- carbon interstitial (C_i) in the vicinity of the SiO$_{2}$–4H-SiC(1$\bar{1}$00) interface, 0.9 Å into the 4H-SiC from interface 1, bonded to 3 C at charge +2, bonded to 3 C + 1 Si at charge -2: HSE (remark: one site in one model; the defect moves or rebonds away from this site) M$_{tot}$ (spin) for charge state 0 0.00 μ_B, C–C bond length, the shortest bond of the C atom, in charge state 0 1.412 Å, net atomic charge on the C atom from IAO population analysis, charge state 0 0.12 e
- a Si dangling bond (backed by three N) with added H near the interface of Si3N4 on the polar faces of GaN, 1.0 Å into the amorphous Si3N4 from interface 2, the N face, (000-1), of GaN against Si3N4: HSE (remark: one site in one model) M$_{tot}$ (spin) for charge state 0 0.00 μ_B
- a Ge vacancy near the interface of GeO2 on Ge(001), 0.1 Å into the amorphous GeO2 from interface 2, at a site bonded to 1 Ge + 3 O: HSE (remark: one site in one model; the carrier is trapped on other atoms nearby) M$_{tot}$ (spin) for charge state +1 1 μ_B, shortest O-Ge internuclear distance across the vacancy with the defect in charge state +1 1.75 Å, Hirshfeld spin population of the most spin-polarized atom, Ge, charge state +1 0.38 μ_B
- vacancy on the Ga site near the interface of Al$_{2}$O$_{3}$ and As-terminated In$_{0.5}$Ga$_{0.5}$As (001), 2.4 Å from interface 2 on the In$_{0.5}$Ga$_{0.5}$As side, lower As-terminated In$_{0.5}$Ga$_{0.5}$As (001) abutting Al$_{2}$O$_{3}$, 4×As coordination: HSE (remark: one site in one model; the defect moves or rebonds away from this site) M$_{tot}$ (spin) for charge state -1 0.00 μ_B, minimum As–As distance across the vacancy (q = -1) 2.47 Å